r2SCAN run on RbMgCuC4 (rubidium magnesium copper carbide) [I-4m2] finished: ε_∞ (r2SCAN) = 2.74
r2SCAN run on AlSbBr6 [Cm] finished: ε_∞ (r2SCAN) = 3.74
r2SCAN run on Li5AgS3 (lithium silver sulfide) [Imm2] finished: ε_∞ (r2SCAN) = 4.28
r2SCAN run on CsZnAuS2 (cesium zinc gold sulfide) [Cmme] finished: ε_∞ (r2SCAN) = 5.12
r2SCAN run on lanthanum orthophosphate [I4_1/amd] finished: ε_∞ (r2SCAN) = 3.18
r2SCAN run on RaCaI4 (radium calcium iodide) [P2/c] finished: ε_∞ (r2SCAN) = 3.58
r2SCAN run on lithium tetrahydroborate [P2_1] finished: ε_∞ (r2SCAN) = 2.48
r2SCAN run on Li2ZnTiO4 (lithium zinc titanium oxide) [I-4] finished: ε_∞ (r2SCAN) = 3.43
r2SCAN run on Cs2SnS3 (cesium tin sulfide) [C2/m] finished: ε_∞ (r2SCAN) = 3.44
r2SCAN run on Li4H(NH2)3 [P1] finished: ε_∞ (r2SCAN) = 2.61
r2SCAN run on ordered BSe0.25S0.75 [R-3m] finished: ε_∞ (r2SCAN) = 5.76
r2SCAN run on RbNa2NbO4 (rubidium sodium niobium oxide) [I-42m] finished: ε_∞ (r2SCAN) = 2.73
r2SCAN run on SrZnAsF [P4/nmm] finished: ε_∞ (r2SCAN) = 6.84
r2SCAN run on zircon-type tantalum borate finished: ε_∞ (r2SCAN) = 4.76
r2SCAN run on ordered Mg0.5Cd0.5Se0.25S0.75 [P-4m2] finished: ε_∞ (r2SCAN) = 4.77
r2SCAN run on Mg(SO3F)2·2H2O [P2_1/c] finished: ε_∞ (r2SCAN) = 2.03
r2SCAN run on Rb2SbBrCl4 [P1] finished: ε_∞ (r2SCAN) = 3.07
r2SCAN run on Sr3(CN2)NCl [P3m1] finished: ε_∞ (r2SCAN) = 3.91
r2SCAN run on NaTl2RhF6 (sodium thallium rhodium fluoride) [Fm-3m] finished: ε_∞ (r2SCAN) = 3.11
r2SCAN run on Rb2RaMgBr6 [Fm-3m] finished: ε_∞ (r2SCAN) = 2.74
r2SCAN run on Be(BF4)2 [Cc] finished: ε_∞ (r2SCAN) = 1.70
r2SCAN run on Sr2NiH4 (strontium nickel hydride) [Pnma] finished: ε_∞ (r2SCAN) = 6.61
r2SCAN run on NaGeB3 [Pm] finished: ε_∞ (r2SCAN) = 7.30
r2SCAN run on cesium iodate [R3m] finished: ε_∞ (r2SCAN) = 3.36
r2SCAN run on Ba3SeF4 [R-3m] finished: ε_∞ (r2SCAN) = 2.98
r2SCAN run on LiScBr4 (lithium scandium bromide) [Pmc2_1] finished: ε_∞ (r2SCAN) = 3.78
r2SCAN run on Na6(C2)(CN2)2 [C2/m] finished: ε_∞ (r2SCAN) = 2.72
r2SCAN run on Si3O5(OH)2 [C2] finished: ε_∞ (r2SCAN) = 2.32
r2SCAN run on LiCaP7 (lithium calcium phosphide) [P2_13] finished: ε_∞ (r2SCAN) = 5.15
r2SCAN run on vacancy-ordered double perovskite cesium hexaiodoplatinate finished: ε_∞ (r2SCAN) = 5.23
r2SCAN run on cesium metaphosphate [C222_1] finished: ε_∞ (r2SCAN) = 2.36
r2SCAN run on cesium metatitanate [Cmcm] finished: ε_∞ (r2SCAN) = 3.53